PET-OMat-S (machine-learned potential) predicts that a neutral Mg vacancy in CaMg2Co9 in R-3m (36-atom cell, from the pure elements) has a ΔE_f of 2.53 eV.